Simulation summary

Within r2SCAN+U, MnO4Se [Cmcm] (at T = 300 K) is found to have a size of cubic forces relative to harmonic forces in per cent for classical thermal motion of 15, a 100 × τ_4ph⁻¹/τ_total⁻¹ for heat-carrying modes of 8 and a percentage of lattice thermal conductivity from wave-like tunnelling of 6.
GdTe2Tl [R-3m] (at T = 300 K) was studied in r2SCAN+rVV10, where its size of cubic forces relative to harmonic forces in per cent for classical thermal motion equals 22, its 100 × τ_4ph⁻¹/τ_total⁻¹ for heat-carrying modes equals 17 and its percentage of lattice thermal conductivity from wave-like tunnelling equals 5.
Within r2SCAN, Cu3O4Sr [Cmmm] (at T = 300 K) is found to have a size of cubic forces relative to harmonic forces in per cent for classical thermal motion of 20, a 100 × τ_4ph⁻¹/τ_total⁻¹ for heat-carrying modes of 9 and a percentage of lattice thermal conductivity from wave-like tunnelling of 7.
Sr2ZnAsN [P21/m] (at 300 K) was studied in r2SCAN, where its size of cubic forces relative to harmonic forces in per cent for classical thermal motion equals 19, its 100 × τ_4ph⁻¹/τ_total⁻¹ for heat-carrying modes equals 8 and its percentage of lattice thermal conductivity from wave-like tunnelling equals 3.
Within r2SCAN+U, CaCrO7P2 [P-1] (at T = 300 K) is found to have a size of cubic forces relative to harmonic forces in per cent for classical thermal motion of 13, a 100 × τ_4ph⁻¹/τ_total⁻¹ for heat-carrying modes of 13 and a percentage of lattice thermal conductivity from wave-like tunnelling of 14.
O8W2Zr [C2/m] (at T = 300 K) was studied in r2SCAN+rVV10, where its size of cubic forces relative to harmonic forces in per cent for classical thermal motion equals 14, its 100 × τ_4ph⁻¹/τ_total⁻¹ for heat-carrying modes equals 14 and its percentage of lattice thermal conductivity from wave-like tunnelling equals 11.
GeInNbO6 [P42nm] (at T = 600 K) was studied in r2SCAN, where its size of cubic forces relative to harmonic forces in per cent for classical thermal motion equals 19, its 100 × τ_4ph⁻¹/τ_total⁻¹ for heat-carrying modes equals 8 and its percentage of lattice thermal conductivity from wave-like tunnelling equals 17.
LiEu2(CN2)I3 [Fd-3m] (at 300 K) was studied in r2SCAN, where its size of cubic forces relative to harmonic forces in per cent for classical thermal motion equals 17, its 100 × τ_4ph⁻¹/τ_total⁻¹ for heat-carrying modes equals 15 and its percentage of lattice thermal conductivity from wave-like tunnelling equals 32.
BaF5Rh [P212121] (at T = 300 K) was studied in r2SCAN, where its size of cubic forces relative to harmonic forces in per cent for classical thermal motion equals 19, its 100 × τ_4ph⁻¹/τ_total⁻¹ for heat-carrying modes equals 11 and its percentage of lattice thermal conductivity from wave-like tunnelling equals 23.
FeGe5Mn2 [P-4n2] (at T = 300 K) was studied in r2SCAN, where its size of cubic forces relative to harmonic forces in per cent for classical thermal motion equals 17, its 100 × τ_4ph⁻¹/τ_total⁻¹ for heat-carrying modes equals 6 and its percentage of lattice thermal conductivity from wave-like tunnelling equals 28.
Within r2SCAN+rVV10, O6Sn5 [P21/c] (at T = 600 K) is found to have a size of cubic forces relative to harmonic forces in per cent for classical thermal motion of 23, a 100 × τ_4ph⁻¹/τ_total⁻¹ for heat-carrying modes of 15 and a percentage of lattice thermal conductivity from wave-like tunnelling of 13.
Within r2SCAN, Gd2O4SiTe [Pbcm] (at T = 600 K) is found to have a size of cubic forces relative to harmonic forces in per cent for classical thermal motion of 21, a 100 × τ_4ph⁻¹/τ_total⁻¹ for heat-carrying modes of 15 and a percentage of lattice thermal conductivity from wave-like tunnelling of 23.